First-principles data

formula	space group	method	V_zz at the K nucleus [×10²¹ V/m²]	EFG asymmetry parameter η at the K site	magnitude of the K quadrupole coupling constant [MHz]	K NQR frequency ν_NQR (highest line) [MHz]	V_zz at the V nucleus [×10²¹ V/m²]	EFG asymmetry parameter η at the V site
CK2O7PV	P2_1/m, monoclinic	r2SCAN+U	1.84	0.41	2.69	1.38	-7.29	0.41